{"formula": "Ge3Te4", "sg": "C2/m", "xc": "r²SCAN+rVV10", "real relative permittivity (n² − k²) at 633 nm": 17, "imaginary dielectric function ε2(633 nm)": 19}